DFT results

| Crystal | Case | Theory | Remark | Result |
|---|---|---|---|---|
| amorphous InGaZnO$_4$ with an areal OH density of 6.9 groups/nm² | reaction O-H* + O-GaEt2* → (O)2GaEt* + C2H6 (later ligand exchange; following O-H* + GaEt3 → O-GaEt2* + C2H6; the grafted Ga is bonded to two O of the surface), slab model with a 1.16 nm² lateral cell | transition-state theory on HSE06-D3(BJ)//r²SCAN+rVV10 | r2SCAN+rVV10 missed its lab check on barriers; a higher saddle may lie on the way; a lower path may exist; one patch of a glass that a learned potential made | log₁₀ of the first-order rate constant for barrier crossing at 100 °C, in s⁻¹ -9.2; log₁₀ of the first-order rate constant for barrier crossing at 200 °C, in s⁻¹ -4.8; log₁₀ of the first-order rate constant for barrier crossing at 300 °C, in s⁻¹ -1.9; log₁₀ of the first-order rate constant for barrier crossing at 400 °C, in s⁻¹ 0.2 |
| a-In-Ga-O (cation ratio In:Ga = 3:1) | In atom (with a share of the trapped electrons; neighbours O at 2.13, 2.18, 2.21 and 2.23 Å; nearest metal In at 2.81 Å; 3.61 Å from the defect) at an O vacancy holding one H (charge -1; as H on metal; the missing O was bonded to 4 In; nearest metals In at 2.0 Å, In at 2.3 Å, In at 2.3 Å, In at 2.3 Å and In at 3.6 Å) | HSE06 ΔSCF on r²SCAN geometries | not checked against measurements; a learned potential made the glass; it may ionize in a larger cell; metals trap two of the electrons, and in HSE06 such forms are almost never as stable as charge +1; without the cell's charged background, about 0.2 eV higher per unit of positive charge | In 3d chemical shift in binding energy, referenced to the average of all In sites in the defect-free film -0.65 eV |